Simulation summary

When rhombohedral PbSn(PO4)2 (space group R-3) is calculated with PBEsol, the theoretical Eg (direct) is 3.72 eV.
When tetragonal Li2CaSnSe4 (space group I-42m) is calculated with HSE06, the theoretical Eg (direct) is 2.66 eV.